Simulation summary

HfNb2Pd5Pt4 [I4/mmm] by r2SCAN meta-GGA → unscreened intraband plasma energy 4.11 eV, smallest principal Drude plasma energy ħω_p 3.28 eV, position of the lowest plasmon resonance 21.94 eV, solar-weighted absorptance of an optically thick sample 45 %, VLT (10 nm film) 16 %, width of the hyperbolic frequency range 0.00 eV
Ca5Ga5Sn [#187] by r2SCAN meta-GGA → unscreened intraband plasma energy 2.65 eV, smallest principal Drude plasma energy ħω_p 2.41 eV, position of the lowest plasmon resonance 12.50 eV, quasi-static Q_LSPR (−ε1/ε2) at 633 nm 0.06, solar-weighted absorptance of an optically thick sample 43 %, VLT (10 nm film) 21 %
Al2Au4Cu3 [#12] by r2SCAN meta-GGA → unscreened intraband plasma energy 8.30 eV, smallest principal Drude plasma energy ħω_p 8.01 eV, quasi-static Q_LSPR (−ε1/ε2) at 633 nm 1.3, solar-weighted absorptance of an optically thick sample 22 %, VLT (10 nm film) 39 %, width of the hyperbolic frequency range 0.00 eV
Al2Au6In2Sr [#12] by r2SCAN meta-GGA → unscreened intraband plasma energy 5.39 eV, smallest principal Drude plasma energy ħω_p 4.41 eV, position of the lowest plasmon resonance 11.19 eV, quasi-static Q_LSPR (−ε1/ε2) at 633 nm 0.77, solar-weighted absorptance of an optically thick sample 27 %, VLT (10 nm film) 23 %